First-principles data

According to DFT (PBEsol), AlBAs2 in I212121 (uniaxial strain ε = -1% along [001]) has a volume of 17.8 Å³ per atom.